Calculated properties

Compound; Space group; Case; Method; Remark; Result
Yb₉Si₁₄Ge; R3, rhombohedral; -; r²SCAN-L; -; D(E) averaged from about 0.4 eV below to about 0.4 eV above EF 0.363 states/eV per atom
MoNbN₂; Pmma, orthorhombic; neutral V_N (next to 4 Mo and 2 Nb), 32-atom simulation cell; OFR2; -; D(E) averaged from about 0.4 eV below to about 0.4 eV above EF 0.423 states/eV per atom
ordered TaWS₃.₅Te₀.₅; P3m1, trigonal; Nb_W (next to 3 S and 3 Te), sublattice concentration 1/8; r²SCAN+D3(BJ); doubtful: the cells may differ in a second way, such as a distortion that only some of them made, so their differences needn't come from the stated change; D(E) averaged from about 0.4 eV below to about 0.4 eV above EF 0.452 states/eV per atom
SnGaMg₅; P4/mmm, tetragonal; Si_Ga, sublattice concentration 1/8; TPSS; doubtful; D(E) averaged from about 0.4 eV below to about 0.4 eV above EF 0.280 states/eV per atom
A15 SnTa₃; -; vanadium incorporated on the tin sublattice, sublattice concentration 1/8; DFT-HSE06; -; D(E) averaged from about 0.4 eV below to about 0.4 eV above EF 0.723 states/eV per atom
Al₂Ga₈Zn; Cmmm, orthorhombic; Hg_Al, sublattice concentration 1/6; BEEF-vdW; -; D(E) averaged from about 0.4 eV below to about 0.4 eV above EF 0.373 states/eV per atom
Y4O; Pm-3m; -; DFT (LDA); -; D(E) averaged from about 0.4 eV below to about 0.4 eV above EF 1.150 states/eV per atom
Au3Cu; Pm-3m; -; DFT-r2SCAN; -; D(E) averaged from about 0.4 eV below to about 0.4 eV above EF 0.261 states/eV per atom
Al₃RhMg₃Si₂; P31m, trigonal; neutral Rh_Si, 54-atom simulation cell; DFT-r2SCAN; doubtful; D(E) averaged from about 0.4 eV below to about 0.4 eV above EF 0.300 states/eV per atom
Cu₆CaO₈; Fm3̄m, cubic; neutral Hᵢ, 30-atom simulation cell; DFT-PBEsol; -; D(E) averaged from about 0.4 eV below to about 0.4 eV above EF 0.444 states/eV per atom
Cu₇P; Fm3̄m, cubic; neutral P_Cu (next to 12 Cu), 32-atom simulation cell; DFT-r2SCAN; -; D(E) averaged from about 0.4 eV below to about 0.4 eV above EF 0.268 states/eV per atom
RhZnSn; F-43m; neutral Zn interstitial, 24-atom cell; DFT-PBEsol; -; D(E) averaged from about 0.4 eV below to about 0.4 eV above EF 0.414 states/eV per atom
B2 PdCu; Pm-3m; Ge substituting for Cu, 1 in 16; r²SCAN+SOC; -; D(E) averaged from about 0.4 eV below to about 0.4 eV above EF 0.531 states/eV per atom
Sc₂AsSe; P4/mmm, tetragonal; neutral As_Se, 32-atom simulation cell; r²SCAN+SOC; -; D(E) averaged from about 0.4 eV below to about 0.4 eV above EF 0.358 states/eV per atom
HfTi4Te10; P-3m1; neutral Ti vacancy (site 1 of 2), 45-atom cell; HISS; -; D(E) averaged from about 0.4 eV below to about 0.4 eV above EF 0.303 states/eV per atom
Sn3Si2; Imma; neutral Si vacancy (site 2 of 2), 30-atom cell; DFT-PBEsol; -; D(E) averaged from about 0.4 eV below to about 0.4 eV above EF 0.291 states/eV per atom
AuCu₂Pt₂Ba; Cccm, orthorhombic; -; DFT-HSE06; -; "D(E) averaged from about 0.4 eV below to about 0.4 eV above EF 0.245 states/eV per atom; GH 39.95 GPa; polycrystalline Young's modulus (Hill) 106.2 GPa; frequency of the highest optical mode at Γ in the computed cell 203.3 1/cm; enthalpy of mixing ΔH_mix from the P6/mmm end members BaPt₂Au₃ and BaPt₂Cu₃ -15.12 meV atom⁻¹; Hill-averaged Poisson ratio 0.330"
ordered Fe₃Ga₀.₅Al₀.₅; P4/mmm, tetragonal; Ni_Fe (next to 4 Al and 8 Fe), 16.7% Ni substitution; vdW-DF-C09; -; "D(E) averaged from about 0.4 eV below to about 0.4 eV above EF 0.751 states/eV per atom; spin polarization around the Fermi energy -43.39 %; net spin magnetisation per cell 11.73 μB; largest local spin magnetic moment μ_spin 2.307 μB"
Ga₆Ti; P6₃/mmc, hexagonal; -; DFT-PBEsol; -; D(E) averaged from about 0.4 eV below to about 0.4 eV above EF 0.400 states/eV per atom
InPd₂; Pnma, orthorhombic; -; DFT-HSE06; -; D(E) averaged from about 0.4 eV below to about 0.4 eV above EF 0.307 states/eV per atom
AlGa₄Ag₃Ca₂; P4̄m2, tetragonal; -; r²SCAN+rVV10; -; D(E) averaged from about 0.4 eV below to about 0.4 eV above EF 0.394 states/eV per atom
Co₄MnY; F4̄3m, cubic; -; rev-vdW-DF2; -; "D(E) averaged from about 0.4 eV below to about 0.4 eV above EF 1.120 states/eV per atom; spin polarization around the Fermi energy -61.69 %; largest local spin magnetic moment μ_spin 3.620 μB"
Al₃NiRh₂; P4/mmm, tetragonal; neutral V_Al (8-fold site), 24-atom simulation cell; HSE12s; -; D(E) averaged from about 0.4 eV below to about 0.4 eV above EF 0.241 states/eV per atom
Sn₆Co₄VMn; Immm, orthorhombic; -; DFT-PBEsol; -; "D(E) averaged from about 0.4 eV below to about 0.4 eV above EF 0.785 states/eV per atom; spin polarization around the Fermi energy -0.10 %; largest local spin magnetic moment μ_spin 2.934 μB; enthalpy of mixing ΔH_mix from the Cmmm end members MnCo₂Sn₃ and VCo₂Sn₃ -9.314 meV atom⁻¹"
Sc8InS4; I4/m; neutral Sc interstitial, 26-atom cell; OFR2; -; D(E) averaged from about 0.4 eV below to about 0.4 eV above EF 0.749 states/eV per atom
SnSi₅CGe₅; Pmm2, orthorhombic; neutral C_Sn, 48-atom simulation cell; HSEsol; -; D(E) averaged from about 0.4 eV below to about 0.4 eV above EF 0.046 states/eV per atom
CaLa2Pd2; P4/mbm; -; DFT-PBEsol; -; D(E) averaged from about 0.4 eV below to about 0.4 eV above EF 0.876 states/eV per atom
ordered Hf₀.₅Zr₀.₅Pt₈; C2/m, monoclinic; -; DFT-PBEsol; -; "D(E) averaged from about 0.4 eV below to about 0.4 eV above EF 0.841 states/eV per atom; enthalpy of mixing ΔH_mix from the I4/mmm end members HfPt₈ and ZrPt₈ 0.037 meV atom⁻¹"
GaFe₂CrC; P4/mmm, tetragonal; neutral Ga_Fe, 30-atom simulation cell; HISS; -; "D(E) averaged from about 0.4 eV below to about 0.4 eV above EF 0.241 states/eV per atom; spin polarization around the Fermi energy -6.89 %; net spin magnetisation per cell 47.54 μB; largest local spin magnetic moment μ_spin 2.940 μB"
VGe₂; I4/mmm, tetragonal; neutral Bᵢ, 27-atom simulation cell; r²SCAN+D3(BJ); -; D(E) averaged from about 0.4 eV below to about 0.4 eV above EF 0.387 states/eV per atom
Zr2Si; I4/mcm; Ni substituting for Si, 1 in 8; DFT (LDA); -; D(E) averaged from about 0.4 eV below to about 0.4 eV above EF 0.757 states/eV per atom
GaRu₃Ti₂; P4/mmm, tetragonal; neutral V_Ga, 24-atom simulation cell; BEEF-vdW; -; D(E) averaged from about 0.4 eV below to about 0.4 eV above EF 0.630 states/eV per atom